Crystal  System  Theory  Remark  Binding energy (positive if bound) relative to 2 separate atoms of interstitial H 6.5 Å into the Si (Fermi level at the VBM of Si) [eV]  Binding energy (positive if bound) relative to 2 separate atoms of interstitial H 6.5 Å into the Si (Fermi level at mid-gap of Si) [eV]  Binding energy (positive if bound) relative to 2 separate atoms of interstitial H 6.5 Å into the Si (Fermi level at the CBM of Si) [eV]
an O vacancy with added 2 H near the interface of HfO2/SiO2 on Si(001)  0.1 Å into the amorphous SiO2 from interface 1, the upper (001) face of Si against SiO2  r²SCAN  one site in one model; not checked against measurements  2.17  2.93  2.91